DFT results

[r²SCAN] Y₆UO₁₂ [R3̄]: B_0 = 147 GPa